First-principles data

Q: What does r2SCAN give for In1 Nb1 Zr2(110) surface (space group #123) (d_slab = 12.4 Å)?
A: The electronic density of states near the Fermi level (within about 0.2 eV) is 1.104 states/eV per atom.

Task: estimate the HSE06 result for Au2AgZn4 (space group R-3m).
Answer: electronic density of states near the Fermi level (within about 0.2 eV) 0.225 states/eV per atom

Task: estimate the SCAN+rVV10 result for Ag1 Ca1 Cu1 Si2(100) surface (space group #119) (d_slab = 4.1 Å).
Answer: electronic density of states near the Fermi level (within about 0.2 eV) 0.576 states/eV per atom

Q: What does r²SCAN+SOC give for Au1 Pt5 V4(110) surface (space group #123) (d_slab = 5.7 Å)?
A: The electronic density of states near the Fermi level (within about 0.2 eV) is 0.917 states/eV per atom.

Task: estimate the r2SCAN result for Ir1 Si1(100) surface (space group #14) (d_slab = 8.4 Å).
Answer: electronic density of states near the Fermi level (within about 0.2 eV) 0.428 states/eV per atom

Q: What does r²SCAN+SOC give for Pd2 Ti1(001) surface (space group #139) (d_slab = 17.2 Å)?
A: The electronic density of states near the Fermi level (within about 0.2 eV) is 0.811 states/eV per atom.

Q: What does r2SCAN give for Ag1 Mg3 Sr4(110) surface (space group #123) (d_slab = 11.4 Å) (remark: doubtful)?
A: The electronic density of states near the Fermi level (within about 0.2 eV) is 0.950 states/eV per atom.

Task: estimate the HSE06 result for Ag2 Mg6 Rh1 (space group #164).
Answer: electronic density of states near the Fermi level (within about 0.2 eV) 0.329 states/eV per atom

Q: What does MS-PBEl give for a slab cut parallel to the (100) plane of In1 Mg1 Pt2 (t_film ≈ 8 Å, surface ∥ parent {110}_tet, Cd replacing the outermost In)?
A: The electronic density of states near the Fermi level (within about 0.2 eV) is 0.408 states/eV per atom.

Q: What does PBEsol give for F6 Li2 Nb1(10-10) surface (space group #162) (d_slab = 8.6 Å)?
A: The electronic density of states near the Fermi level (within about 0.2 eV) is 1.591 states/eV per atom.

Q: What does rev-vdW-DF2 give for an isolated sheet of Cl2 Lu2 Sn1 (space group #164) (2 layers thick)?
A: The electronic density of states near the Fermi level (within about 0.2 eV) is 0.264 states/eV per atom.

Task: estimate the r2SCAN result for Ba1 Co1 Fe1 P2(100) surface (space group #119) (d_slab = 3.7 Å).
Answer: electronic density of states near the Fermi level (within about 0.2 eV) 0.379 states/eV per atom, spin polarization P close to the Fermi level 10.57 % and maximum atom-resolved spin moment 2.671 μ_B